Relaxed structures from a DFT study of Cl on S's site at the perfect screw dislocation in ZnS (F-43m)

They can include metastable forms and reference structures, such as a clean host or a free molecule. Learned potentials proposed many of the starting structures, and made any amorphous part.

The defect in the dipole's cell (ClS287Zn288, charge +1), relaxed in r2SCAN:
576
Lattice="20.1315 -18.6379 1.9058 19.5898 18.6379 -1.9058 0 0 15.2456" pbc="T T T"
S 11.755 8.889 -0.89
Zn 27.185 9.745 -0.75
Zn 24.974 6.641 -0.661
Zn 13.963 9.635 -0.659
S 24.98 8.97 -0.604
S 13.967 11.964 -0.586
S 22.778 5.851 -0.543
Zn 18.361 6.574 -0.528
S 18.364 8.907 -0.528
Zn 20.56 9.706 -0.507
S 20.551 12.037 -0.384
Zn 16.157 12.762 -0.409
Zn 22.745 12.836 -0.427
S 22.697 15.165 -0.197
S 16.128 15.087 -0.141
Zn 18.305 15.906 -0.112
S 1.881 -0.382 0.168
Zn 4.062 0.427 0.218
S 35.005 -0.456 0.342
Zn 37.195 0.36 0.253
Zn 11.917 -2.744 0.396
S 8.469 -0.35 0.411
S 4.031 2.751 0.445
S 29.699 -3.446 0.57
Zn 6.221 3.535 0.62
Zn 32.734 3.455 0.636
S 6.225 5.866 0.668
Zn 29.654 -5.789 0.827
Zn 30.488 0.37 0.777
S 30.521 2.684 0.829
S 32.713 5.786 0.782
Zn 8.434 6.604 0.891
Zn 28.293 6.616 1.011
Zn 10.637 9.704 0.971
Zn 9.794 -5.762 1.127
S 10.656 2.679 1.068
S 12.857 5.774 1.136
S 28.29 8.948 1.127
Zn 10.635 0.35 1.161
S 26.087 5.86 1.224
S 7.592 -6.558 1.309
Zn 12.867 3.436 1.274
Zn 26.08 3.534 1.254
Zn 15.061 6.542 1.291
S 15.065 8.876 1.26
Zn 23.867 9.741 1.317
S 9.806 -3.43 1.362
S 17.283 2.682 1.44
S 23.892 2.747 1.439
S 19.472 5.814 1.383
Zn 21.665 6.614 1.365
S 21.671 8.945 1.39
Zn 17.262 9.665 1.381
S 28.326 -0.37 1.451
Zn 19.472 3.483 1.481
S 17.254 11.995 1.493
S 23.862 12.072 1.456
Zn 19.445 12.8 1.539
Zn 5.294 -2.663 1.638
Zn 31.807 -2.733 1.58
S 15.124 -0.459 1.564
Zn 17.306 0.352 1.646
S 21.736 -0.385 1.717
Zn 23.91 0.426 1.651
Zn 21.585 15.937 1.741
S 19.401 15.127 1.773
S 19.659 -3.511 2.047
Zn 15.248 -2.763 2.067
Zn 21.837 -2.702 2.054
S 5.168 -0.357 2.107
S 38.31 -0.415 2.129
Zn 0.775 0.394 2.097
S 26.284 -3.454 2.201
Zn 19.755 -15.153 2.321
S 17.516 -6.637 2.345
Zn 19.702 -5.838 2.284
S 13.079 -3.557 2.307
Zn 28.449 -2.63 2.297
Zn 33.866 0.323 2.294
Zn 7.339 0.449 2.32
S 17.56 -15.952 2.367
S 19.744 -12.823 2.427
Zn 21.939 -12.029 2.441
S 21.94 -9.695 2.425
Zn 17.522 -8.966 2.446
S 24.132 -6.572 2.358
Zn 15.328 -12.08 2.53
Zn 24.136 -8.908 2.494
Zn 26.327 -5.794 2.476
S 31.679 -0.512 2.505
S 33.835 2.657 2.508
S 7.336 2.769 2.537
S 15.326 -9.751 2.577
Zn 13.103 -5.872 2.551
S 28.565 -9.693 2.689
Zn 31.608 6.589 2.714
S 30.774 -6.592 2.764
Zn 29.4 3.496 2.779
S 9.543 5.816 2.825
Zn 10.903 -8.916 2.861
Zn 9.54 3.478 2.929
S 29.402 5.823 2.889
S 11.744 8.915 2.905
S 10.901 -6.583 2.986
Zn 11.749 6.574 3.01
Zn 24.974 6.645 3.14
Zn 13.954 9.653 3.147
Zn 27.186 9.747 3.059
Zn 32.979 -5.882 3.203
Zn 6.474 -5.784 3.247
S 11.805 -0.52 3.215
S 13.972 2.649 3.21
S 27.195 2.773 3.151
S 16.168 5.777 3.212
S 24.981 8.973 3.204
S 13.95 11.984 3.215
Zn 27.178 0.463 3.336
Zn 16.168 3.442 3.329
Zn 22.775 3.523 3.34
S 22.78 5.85 3.264
Zn 18.364 6.571 3.286
S 18.369 8.904 3.287
Zn 20.563 9.703 3.306
Zn 8.591 -2.619 3.422
Zn 13.981 0.307 3.424
S 20.589 2.719 3.397
S 20.554 12.034 3.43
Zn 16.144 12.769 3.399
Zn 22.747 12.834 3.386
S 32.958 -3.564 3.466
S 6.422 -3.447 3.495
S 18.433 -0.418 3.58
S 25.018 -0.357 3.577
Zn 20.611 0.393 3.597
S 22.7 15.163 3.617
Zn 35.133 -2.762 3.675
S 16.099 15.093 3.658
Zn 18.283 15.903 3.697
Zn 18.533 -2.736 3.925
S 16.36 -3.545 3.991
S 22.951 -3.479 3.993
Zn 25.121 -2.661 4.035
S 1.882 -0.382 3.982
Zn 4.063 0.427 4.031
Zn 37.189 0.357 4.063
S 20.865 -15.918 4.214
S 20.816 -6.605 4.204
Zn 16.403 -5.867 4.245
Zn 23.003 -5.81 4.238
Zn 11.919 -2.743 4.209
S 34.998 -0.455 4.152
S 8.47 -0.348 4.223
Zn 16.447 -15.186 4.294
Zn 23.056 -15.12 4.26
S 23.05 -12.788 4.35
Zn 18.633 -12.063 4.34
S 18.632 -9.731 4.349
Zn 20.826 -8.937 4.323
S 29.689 -3.441 4.332
S 4.032 2.752 4.257
S 16.435 -12.855 4.419
S 25.251 -9.669 4.416
S 14.215 -6.65 4.445
S 27.454 -6.56 4.412
Zn 6.222 3.536 4.431
Zn 32.732 3.458 4.444
Zn 25.247 -12.005 4.466
Zn 14.217 -8.976 4.496
Zn 30.507 0.374 4.539
S 6.226 5.867 4.48
Zn 27.454 -8.905 4.565
Zn 29.655 -5.779 4.619
S 30.518 2.693 4.638
S 32.713 5.79 4.592
S 12.01 -9.718 4.737
Zn 8.434 6.606 4.7
Zn 28.294 6.626 4.823
Zn 10.634 9.716 4.775
Zn 9.795 -5.76 4.938
S 10.657 2.682 4.879
S 12.855 5.783 4.941
S 28.291 8.956 4.939
Zn 10.636 0.353 4.971
S 26.083 5.885 5.034
S 7.593 -6.556 5.119
Zn 12.866 3.443 5.082
Zn 26.066 3.567 5.056
Zn 15.059 6.551 5.1
S 15.061 8.886 5.065
Zn 23.872 9.736 5.13
S 9.808 -3.429 5.173
S 23.886 2.758 5.25
S 19.478 5.811 5.197
Zn 21.671 6.611 5.177
S 21.675 8.942 5.203
Zn 17.26 9.668 5.189
S 28.317 -0.314 5.251
S 17.288 2.68 5.254
Zn 19.479 3.48 5.295
S 17.249 12 5.298
S 23.864 12.068 5.268
Zn 19.442 12.8 5.347
Zn 31.791 -2.748 5.367
S 15.129 -0.459 5.378
Zn 5.295 -2.664 5.45
S 21.722 -0.382 5.527
Zn 17.312 0.35 5.461
Zn 23.889 0.439 5.454
S 19.393 15.127 5.579
Zn 21.579 15.935 5.55
S 19.635 -3.516 5.855
Zn 15.253 -2.763 5.882
Zn 21.802 -2.699 5.85
Zn 28.376 -2.574 5.942
S 5.169 -0.357 5.919
S 38.303 -0.417 5.941
Zn 0.769 0.391 5.909
S 26.249 -3.449 6.004
Zn 19.754 -15.155 6.132
Zn 19.697 -5.842 6.095
S 13.083 -3.555 6.12
Zn 33.859 0.323 6.1
Zn 7.34 0.45 6.131
S 17.559 -15.954 6.178
S 19.744 -12.824 6.239
S 21.939 -9.696 6.236
S 17.511 -6.639 6.156
S 24.126 -6.571 6.169
Zn 15.328 -12.079 6.341
Zn 21.939 -12.03 6.252
Zn 17.521 -8.967 6.257
Zn 24.134 -8.909 6.304
Zn 26.321 -5.797 6.274
S 31.669 -0.51 6.295
S 33.832 2.658 6.317
S 7.336 2.769 6.348
S 15.325 -9.751 6.388
Zn 13.105 -5.87 6.363
S 28.564 -9.691 6.497
Zn 31.611 6.593 6.525
S 30.761 -6.579 6.576
Zn 29.405 3.506 6.586
S 9.543 5.819 6.636
Zn 10.905 -8.912 6.673
Zn 9.54 3.479 6.74
S 29.404 5.833 6.7
S 11.746 8.917 6.707
S 10.903 -6.579 6.798
Zn 11.749 6.575 6.817
Zn 27.187 9.747 6.874
Zn 32.968 -5.872 7.01
S 11.805 -0.518 7.025
S 13.972 2.652 7.018
S 27.184 2.826 6.954
S 16.168 5.779 7.019
Zn 24.978 6.642 6.964
S 24.983 8.972 7.02
Zn 13.954 9.659 6.955
S 13.945 11.994 7.023
Zn 6.476 -5.784 7.058
Zn 27.138 0.534 7.104
Zn 16.168 3.444 7.138
S 22.783 5.85 7.081
Zn 18.365 6.572 7.095
S 18.368 8.905 7.095
Zn 20.563 9.703 7.116
Zn 8.592 -2.619 7.233
Zn 13.982 0.31 7.234
S 20.595 2.717 7.214
Zn 22.78 3.523 7.16
S 20.553 12.034 7.238
Zn 16.145 12.769 7.206
Zn 22.747 12.833 7.196
S 32.93 -3.553 7.281
S 6.423 -3.448 7.307
S 18.439 -0.418 7.398
S 25.002 -0.344 7.379
Zn 20.618 0.392 7.42
S 22.698 15.162 7.425
Zn 35.113 -2.761 7.48
S 16.095 15.095 7.459
Zn 18.283 15.904 7.503
Zn 18.541 -2.735 7.749
S 16.366 -3.544 7.807
S 22.895 -3.49 7.793
Zn 25.03 -2.652 7.804
S 1.88 -0.384 7.792
Zn 4.062 0.426 7.841
Zn 37.179 0.355 7.874
S 20.863 -15.92 8.025
S 20.81 -6.609 8.016
Zn 22.997 -5.819 8.049
Zn 11.92 -2.742 8.02
S 34.985 -0.454 7.963
S 8.47 -0.348 8.034
Zn 16.444 -15.187 8.104
Zn 23.054 -15.121 8.072
Zn 20.822 -8.941 8.134
Zn 16.405 -5.866 8.059
S 4.031 2.751 8.068
S 16.434 -12.856 8.23
S 23.049 -12.79 8.161
Zn 18.632 -12.065 8.151
S 18.63 -9.733 8.16
S 25.249 -9.67 8.228
S 27.45 -6.565 8.215
S 29.685 -3.432 8.16
Zn 6.222 3.535 8.242
Zn 25.246 -12.007 8.277
Zn 14.219 -8.974 8.308
S 14.217 -6.648 8.258
Zn 30.543 0.376 8.303
Zn 32.733 3.462 8.253
S 6.226 5.867 8.291
Zn 27.454 -8.914 8.374
Zn 29.635 -5.767 8.429
S 30.52 2.695 8.445
S 32.714 5.792 8.404
S 12.011 -9.714 8.548
Zn 8.435 6.605 8.513
Zn 28.296 6.62 8.64
Zn 10.643 9.699 8.581
S 10.657 2.682 8.689
S 12.855 5.782 8.748
Zn 9.796 -5.76 8.751
Zn 10.636 0.353 8.782
S 28.292 8.952 8.753
S 7.594 -6.556 8.932
Zn 12.866 3.442 8.891
Zn 26.08 3.55 8.902
S 26.088 5.873 8.859
Zn 15.059 6.55 8.908
S 15.061 8.885 8.87
Zn 23.87 9.738 8.943
S 9.809 -3.428 8.986
S 28.295 -0.194 9.009
S 19.476 5.813 9.007
Zn 21.669 6.612 8.99
S 21.673 8.943 9.014
Zn 17.26 9.669 8.998
S 17.287 2.682 9.064
S 23.895 2.756 9.072
Zn 19.477 3.483 9.106
S 17.251 12.001 9.105
S 23.863 12.07 9.08
Zn 31.758 -2.718 9.182
Zn 28.047 -2.42 9.249
S 15.128 -0.458 9.188
Zn 19.444 12.801 9.156
Zn 5.294 -2.665 9.26
S 21.739 -0.383 9.35
Zn 17.311 0.352 9.273
Zn 23.908 0.438 9.284
S 19.394 15.128 9.385
Zn 21.581 15.936 9.359
S 19.655 -3.511 9.679
Zn 15.253 -2.762 9.694
Zn 21.83 -2.699 9.699
S 5.168 -0.358 9.729
S 38.301 -0.417 9.748
Zn 0.768 0.39 9.718
S 26.151 -3.466 9.776
Zn 19.75 -15.156 9.943
Zn 19.701 -5.838 9.91
S 13.083 -3.556 9.932
Zn 33.845 0.32 9.912
Zn 7.339 0.448 9.942
S 17.555 -15.955 9.989
S 21.937 -9.697 10.048
S 17.515 -6.637 9.969
S 24.126 -6.574 9.982
S 19.742 -12.825 10.05
Zn 21.937 -12.032 10.064
Zn 17.523 -8.966 10.069
Zn 24.131 -8.913 10.115
Zn 26.326 -5.816 10.075
S 31.644 -0.505 10.104
S 33.828 2.655 10.128
Zn 15.33 -12.078 10.152
S 15.327 -9.75 10.2
Zn 13.105 -5.87 10.175
S 7.335 2.767 10.159
S 28.565 -9.688 10.311
Zn 31.61 6.587 10.338
S 30.772 -6.58 10.382
Zn 29.411 3.486 10.408
S 9.543 5.815 10.447
Zn 10.905 -8.913 10.486
S 29.405 5.815 10.514
S 11.745 8.91 10.522
S 10.903 -6.581 10.61
Zn 9.539 3.476 10.551
Zn 11.75 6.567 10.628
Zn 27.186 9.746 10.686
Zn 32.981 -5.871 10.829
S 11.804 -0.519 10.836
S 13.97 2.652 10.829
S 27.204 2.767 10.795
S 16.166 5.78 10.829
Zn 24.975 6.644 10.778
S 24.981 8.972 10.833
Zn 13.956 9.648 10.765
S 13.959 11.984 10.827
Zn 6.475 -5.784 10.87
Zn 16.167 3.444 10.948
S 22.78 5.851 10.893
Zn 18.362 6.573 10.906
S 18.366 8.907 10.906
Zn 20.561 9.705 10.927
Zn 8.592 -2.62 11.045
Zn 13.98 0.309 11.044
Zn 27.189 0.455 11.016
S 20.592 2.719 11.025
Zn 22.777 3.524 10.975
S 20.552 12.036 11.049
Zn 16.156 12.773 11.017
Zn 22.746 12.834 11.007
S 32.932 -3.54 11.088
S 6.422 -3.448 11.118
S 18.439 -0.417 11.209
S 25.03 -0.349 11.212
Zn 20.618 0.394 11.232
S 22.698 15.163 11.235
Zn 35.136 -2.755 11.283
S 16.104 15.099 11.269
Zn 18.291 15.906 11.312
S 16.367 -3.543 11.619
S 22.972 -3.473 11.63
Zn 18.541 -2.734 11.562
S 1.88 -0.384 11.602
Zn 25.143 -2.637 11.703
Zn 4.061 0.424 11.652
Zn 37.186 0.358 11.683
S 20.861 -15.921 11.836
S 20.821 -6.602 11.828
Zn 11.919 -2.743 11.832
S 34.99 -0.452 11.768
S 8.469 -0.349 11.845
Zn 16.441 -15.188 11.915
Zn 23.052 -15.123 11.883
Zn 20.826 -8.935 11.947
Zn 16.405 -5.866 11.871
Zn 23.008 -5.805 11.868
S 4.03 2.749 11.879
S 16.434 -12.857 12.042
S 23.047 -12.791 11.973
Zn 18.632 -12.063 11.963
S 18.633 -9.73 11.972
S 25.245 -9.675 12.04
S 27.446 -6.567 12.04
Zn 25.244 -12.012 12.089
Zn 14.218 -8.976 12.119
S 14.217 -6.65 12.069
Zn 32.729 3.45 12.067
Zn 6.22 3.531 12.054
S 6.223 5.862 12.103
Zn 27.445 -8.926 12.189
Cl 29.817 -3.605 12.249
Zn 30.526 0.337 12.157
S 32.711 5.782 12.216
Zn 29.682 -6.045 12.315
S 30.522 2.662 12.266
Zn 8.431 6.596 12.325
S 12.011 -9.719 12.36
Zn 28.295 6.616 12.449
Zn 10.649 9.647 12.426
S 10.656 2.68 12.501
Zn 9.795 -5.761 12.562
Zn 10.635 0.351 12.594
S 12.854 5.779 12.562
S 28.291 8.948 12.563
S 7.593 -6.557 12.744
Zn 12.865 3.439 12.703
Zn 26.079 3.545 12.706
S 26.087 5.866 12.667
Zn 15.058 6.547 12.72
S 15.061 8.882 12.683
S 9.807 -3.429 12.797
S 19.473 5.814 12.818
Zn 21.666 6.614 12.801
S 21.671 8.945 12.825
Zn 17.259 9.669 12.81
Zn 23.868 9.739 12.755
S 28.368 -0.427 12.88
S 17.284 2.683 12.875
S 23.892 2.753 12.882
Zn 19.474 3.484 12.917
S 17.252 12.001 12.919
S 23.861 12.07 12.891
S 15.126 -0.458 12.999
Zn 19.445 12.803 12.969
Zn 5.294 -2.665 13.071
Zn 32.063 -2.698 13.083
Zn 17.309 0.353 13.083
Zn 23.908 0.435 13.106
S 21.738 -0.384 13.158
S 19.396 15.13 13.197
Zn 21.583 15.938 13.171
S 19.661 -3.51 13.487
Zn 15.251 -2.763 13.505
Zn 21.838 -2.701 13.503
S 5.168 -0.358 13.541
Zn 0.771 0.392 13.529
S 26.326 -3.456 13.627
S 38.304 -0.415 13.559
Zn 19.703 -5.837 13.72
S 13.082 -3.557 13.743
Zn 33.878 0.33 13.73
S 17.556 -15.954 13.8
Zn 19.752 -15.154 13.754
S 17.517 -6.637 13.78
S 24.135 -6.569 13.793
Zn 7.339 0.447 13.754
S 19.743 -12.824 13.862
Zn 21.938 -12.029 13.876
S 21.94 -9.694 13.859
Zn 17.522 -8.966 13.88
Zn 24.135 -8.908 13.931
Zn 26.329 -5.799 13.924
Zn 28.461 -2.592 13.888
S 31.696 -0.526 13.927
S 33.835 2.659 13.942
Zn 15.327 -12.082 13.964
S 15.326 -9.752 14.011
Zn 13.104 -5.871 13.986
S 7.334 2.766 13.971
S 28.562 -9.7 14.123
Zn 31.608 6.584 14.148
Zn 29.405 3.482 14.209
Zn 10.904 -8.916 14.297
S 30.8 -6.648 14.254
S 9.542 5.811 14.261
S 29.403 5.811 14.323
S 10.902 -6.583 14.421
Zn 9.539 3.473 14.364
Zn 11.752 6.552 14.45
Zn 33.01 -5.914 14.646
S 11.803 -0.52 14.647
S 13.969 2.651 14.641
S 27.205 2.745 14.585
S 16.164 5.779 14.642
Zn 6.473 -5.784 14.682
Zn 27.206 0.434 14.774
S 20.589 2.719 14.834
Zn 16.165 3.444 14.76
Zn 22.774 3.524 14.783
S 6.421 -3.448 14.929
Zn 8.59 -2.62 14.856
Zn 13.979 0.309 14.855
S 33.017 -3.599 14.969
S 18.436 -0.418 15.018
S 25.036 -0.368 15.012
Zn 20.615 0.393 15.039
Zn 35.183 -2.76 15.128
S 16.367 -3.544 15.428
S 22.975 -3.479 15.431
Zn 18.542 -2.735 15.368
Zn 25.155 -2.673 15.482
S 20.863 -15.919 15.647
S 20.82 -6.603 15.638
Zn 16.448 -15.184 15.728
Zn 23.054 -15.121 15.694
Zn 16.405 -5.867 15.681
Zn 23.009 -5.809 15.677
S 23.049 -12.789 15.784
Zn 18.633 -12.062 15.774
S 18.633 -9.73 15.783
Zn 20.826 -8.936 15.758
S 16.435 -12.854 15.854
Zn 25.246 -12.007 15.901
S 25.251 -9.671 15.851
Zn 14.217 -8.977 15.93
S 14.216 -6.651 15.88
S 27.457 -6.566 15.851
Zn 27.456 -8.912 16.003
S 12.01 -9.722 16.171
